| Formula | Space group | Functional | Result |
|---|---|---|---|
| cubic Fr2YInI6 | No. 225 | r2SCAN+rVV10 | electron density of states mass 2.1 m_e; effective density of conduction states at 300 K 7.8e+19 per cm³; distance to the next conduction band 0.09 eV; hole mass 0.54 m_e; hole density of states mass 1.3 m_e; effective density of valence states at 300 K 3.6e+19 per cm³ |
| SnGeSi2 | I-42d | DFT-r2SCAN | electron density of states mass 0.56 m_e; effective density of conduction states at 300 K 1.1e+19 per cm³; distance to the next conduction band 0.20 eV; hole mass 0.26 m_e; hole density of states mass 0.76 m_e; effective density of valence states at 300 K 1.7e+19 per cm³ |
| orthorhombic Sr2GaRhO5 | No. 36 | DFT-r2SCAN | electron density of states mass 1.6 m_e; effective density of conduction states at 300 K 5e+19 per cm³; distance to the next conduction band 0.00 eV; hole mass 5.6 m_e; hole density of states mass 7.5 m_e; effective density of valence states at 300 K 5.2e+20 per cm³ |
| SrCd2Sb2 | P-3m1 | r2SCAN+rVV10 | electron density of states mass 0.36 m_e; effective density of conduction states at 300 K 5.4e+18 per cm³; distance to the next conduction band 0.67 eV; hole mass 0.29 m_e; hole density of states mass 0.55 m_e; effective density of valence states at 300 K 1e+19 per cm³ |
| tavorite lithium iron phosphate hydroxide | - | r2SCAN+U | electron density of states mass 22 m_e; effective density of conduction states at 300 K 2.6e+21 per cm³; distance to the next conduction band of its spin 0.02 eV; hole mass 5.9 m_e; hole density of states mass 9.5 m_e; effective density of valence states at 300 K 7.4e+20 per cm³ |
| rhombohedral SrSnF6 | No. 166 | DFT-r2SCAN | electron density of states mass 0.60 m_e; effective density of conduction states at 300 K 1.2e+19 per cm³; distance to the next conduction band 4.83 eV; hole mass 2.8 m_e; hole density of states mass 3.6 m_e; effective density of valence states at 300 K 1.7e+20 per cm³ |
| monoclinic C14H9ClN2O2 | No. 4 | r2SCAN+rVV10 | electron density of states mass 9.3 m_e; effective density of conduction states at 300 K 7.1e+20 per cm³; distance to the next conduction band 0.00 eV; hole mass 6.1 m_e; hole density of states mass 12 m_e; effective density of valence states at 300 K 1e+21 per cm³ |
| orthorhombic K2LiInBi2 | No. 72 | r2SCAN+rVV10 | electron density of states mass 0.66 m_e; effective density of conduction states at 300 K 1.3e+19 per cm³; distance to the next conduction band 0.83 eV; hole mass 0.53 m_e; hole density of states mass 1.2 m_e; effective density of valence states at 300 K 3.3e+19 per cm³ |